{"compound": "SrRhPdP2", "space_group": "I-4m2", "method": "r2SCAN meta-GGA", "average volume of strontium atoms by Bader partitioning [Å3]": 16.1, "average volume of rhodium atoms by Bader partitioning [Å3]": 17.6, "average volume of palladium atoms by Bader partitioning [Å3]": 17.0, "average volume of phosphorus atoms by Bader partitioning [Å3]": 17.2}
{"compound": "BaPdSbO₆", "space_group": "P312, no. 149", "method": "r2SCAN meta-GGA", "N(EF) with SOC [per eV per atom]": 0.46}
{"compound": "Mg₂AtBr₃", "space_group": "P-3m1, no. 164", "method": "r2SCAN+rVV10", "atomic volume [Å3/atom]": 30}
{"compound": "Fr₂LiMn₃F₁₂", "space_group": "R-3, no. 148", "method": "r2SCAN+U", "electron eff. mass (ab plane) [m_0]": 9.0, "electron effective mass along the c axis [m_0]": 3.4}
{"compound": "In₃Te₄", "space_group": "C2/m, no. 12", "method": "r2SCAN+rVV10", "Drude plasma energy ħΩ_p [eV]": 2.61, "√⟨v_F²⟩ [×10⁵ m/s]": 6.17, "product of resistivity and mean free path [×10⁻¹⁶ Ω m²]": 47.0, "lowest Drude plasma frequency [eV]": 1.53, "maximum Drude plasma frequency [eV]": 3.23, "figure of merit ρλ along the optimal transport axis [×10⁻¹⁶ Ω m²]": 30.9}
{"compound": "V2CoPtH", "space_group": "P4/mmm", "method": "r2SCAN meta-GGA", "ε′(633 nm)": 1.8, "ε2 at 633 nm": 35}
{"compound": "LaMgZn", "space_group": "P-62m, no. 189", "method": "r2SCAN meta-GGA", "C11 [GPa]": 62.9, "C12 [GPa]": 32.5, "C13 [GPa]": 34.1, "C33 [GPa]": 79.0, "C44 [GPa]": 32.2}
{"compound": "Hf₄SnSb₇", "space_group": "Pm, no. 6", "method": "r2SCAN meta-GGA", "DOS(EF) [per eV per atom]": 0.27}
{"compound": "C₆H₁₅BrN₂O₄", "space_group": "P2₁, no. 4", "method": "r2SCAN+rVV10 shifted to the HSE06 gap", "photon energy at which the direct absorption coefficient reaches 1 μm⁻¹ [eV]": 6.72, "theoretical offset of the absorption onset above the band gap [eV]": 0.10, "photon energy at which the direct absorption coefficient reaches 10 μm⁻¹ [eV]": 7.46, "coefficient of direct absorption for 589 nm light [per μm]": 0.00, "photovoltaic efficiency limit of a 0.5 μm film from direct optical transitions [%]": 0.0}
{"compound": "Y₃CF₃", "space_group": "R-3, no. 148", "method": "r2SCAN meta-GGA", "enthalpy of formation [eV atom⁻¹]": -2.7}
{"compound": "Dy₂Co₃Ga₉", "space_group": "Cmcm, no. 63", "method": "r2SCAN meta-GGA", "4p orbital population per Ga atom (occupied states)": 2.1, "Ga 4p-band center vs. EF (occupied states) [eV]": -3.72}
{"compound": "LiFeMo₂O₈", "space_group": "P-1, no. 2", "method": "r2SCAN+U", "modulus of rigidity (G) [GPa]": 26.9, "Young's modulus (Y) [GPa]": 69.0, "Poisson ratio": 0.28, "mass per unit volume [g cm⁻³]": 3.97, "B [GPa]": 38.6, "universal anisotropy index A^U": 3.0}